formula & system & theory & remark & result \\
\hline
bare TiN(100) & reaction LaCp3 → C15H14La* + H* (by C-H scission, on the surface's metal atoms; LaCp3 = tris(cyclopentadienyl)lanthanum) at a full inhibitor layer of aniline (bound by aniline → C6H6N* + ½ H2; 4.5 per nm²), less one molecule per cell,, 1.78 nm² cell, gas at 10 Pa & transition-state theory on optB88-vdW//r2SCAN+rVV10 & not checked against measurements; assumes that the H is carried off; other bonds change too; with estimated vibrations & log10(r$_{net}$ / s⁻¹) per site at 150 °C, competing reactions neglected 1.4; log10(r$_{net}$ / s⁻¹) per site at 250 °C, competing reactions neglected 1.0; log10(r$_{net}$ / s⁻¹) per site at 350 °C, competing reactions neglected 0.7 \\
clean (111) surface of copper & reaction Ru(EtCp)(dmpd) → C14H19Ru* + H* (by C-H scission; Ru(EtCp)(dmpd) = (2,4-dimethylpentadienyl)(ethylcyclopentadienyl)ruthenium) at a full inhibitor layer of 3-hexyne (bound by hexyne → C6H9* + ½ H2; 2.7 per nm²), A = 1.48 nm², P = 10 Pa & transition-state theory on rev-vdW-DF2//r2SCAN+rVV10 & not checked against measurements; an unconfirmed saddle; the inhibitors move aside, over an unknown barrier; with estimated vibrations & activation energy of the reaction from the adsorbed state, from the local Arrhenius slope at 250 °C 1.71 eV; log10 k$_{fwd}$ (k$_{fwd}$ in s⁻¹, adsorbed reactant) at 250 °C -2.4; lg of the reactive collision probability at the surface at 250 °C -16.9 \\
clean (110) surface of tungsten & reaction [C5H8N]* + Hf(NMe2)4 → NMe2* + [C5H8N]Hf(NMe2)3* (Hf(NMe2)4 = tetrakis(dimethylamido)hafnium) at a full inhibitor layer of pentanenitrile (bound by BuCN → C5H8N* + ½ H2; 2.7 per nm²), 1.48 nm² surface unit cell & rev-vdW-DF2//r2SCAN+rVV10 & not checked against measurements & reaction energy to the adsorbed products, relative to the separated reactants 0.50 eV \\
SiO$_2$(101) in the α-cristobalite phase functionalized with Si-H groups at 4.9 nm⁻² & reaction Si-H* + Ru(PhEt)(Et-chd) → Si-Ru(Et-chd)(PhEt·H)* (Ru(PhEt)(Et-chd) = (1-ethyl-1,4-cyclohexadiene)(ethylbenzene)ruthenium), A = 1.63 nm², P = 10 Pa & transition-state theory on ωB97M-V//r2SCAN+rVV10 & r2SCAN+rVV10 missed its lab check on sticking probabilities; a lower path may exist; with estimated vibrations & log10 k$_{fwd}$ (k$_{fwd}$ in s⁻¹, adsorbed reactant) at 250 °C -1.5 \\
aminated monoclinic HfO2(001), with 3.8 bridging NH2 and 3.8 bridging OH per nm² & reaction N-H* + MoO2Cl2 → N-MoO2Cl* + HCl at a full inhibitor layer of aniline (bound by aniline + NH2* → C6H6N* + NH3; 3.8 per nm²), less one molecule per cell,, 1.06 nm² cell, gas at 10 Pa & transition-state theory on r2SCAN+rVV10 & not checked against measurements; the slab has a lower form; with estimated vibrations & k$_B$ T² d ln k$_{des}$/dT for the gaseous product at 400 °C 0.61 eV; base-10 logarithm of the Arrhenius A factor for release of the gaseous product from the surface, in s⁻¹, at 400 °C 15.5; log10 of the desorption rate constant of the gaseous product in s⁻¹ at 400 °C 10.9 \\
clean (0001) surface of ruthenium & reaction Ru(tmm)(CO)3 → C7H5O3Ru* + H* (by C-H scission; Ru(tmm)(CO)3 = tricarbonyl(trimethylenemethane)ruthenium) at a full inhibitor layer of butanoic acid (bound by nPrCOOH → C4H7O2* + ½ H2; 6.3 per nm²), less one molecule per cell,, 1.57 nm² surface unit cell & r2SCAN+rVV10 & the inhibitors move aside, over an unknown barrier & atoms-in-molecules (AIM) charge of the reacting C atom at the transition state -0.33 e; atoms-in-molecules (AIM) charge of the reacting H atom at the transition state -0.08 e \\
bare Rh(111) & reaction Ru(EtCp)2 → C14H17Ru* + H* (by C-H scission; Ru(EtCp)2 = bis(ethylcyclopentadienyl)ruthenium), 0.99 nm² cell, gas at 10 Pa & transition-state theory on r2SCAN+rVV10 & this method missed its lab check on sticking probabilities; a higher saddle may lie on the way; crowded by its periodic images; r2SCAN+rVV10's magnetism here may be an artefact; the adsorbed molecule has a nearly broken bond; with estimated vibrations & activation energy of the reaction from the adsorbed state, from the local Arrhenius slope at 250 °C 0.75 eV; log10 of the first-order pre-exponential factor for reaction of the adsorbed species in s⁻¹ at 250 °C 13.2; log10 k$_{fwd}$ (k$_{fwd}$ in s⁻¹, adsorbed reactant) at 250 °C 6.0 \\
clean (110) surface of molybdenum & reaction Mo(cht)(CO)3 → Mo(cht)(CO)2* + CO* (Mo(cht)(CO)3 = tricarbonyl(cycloheptatriene)molybdenum) at a full inhibitor layer of acetic acid (bound by AcOH → C2H3O* + O* + ½ H2; 3.9 per nm²), 1.54 nm² surface unit cell & optB88-vdW//r2SCAN+rVV10 & not checked against measurements; a structure isn't fully relaxed & reaction energy to the adsorbed products, relative to the separated reactants -0.64 eV \\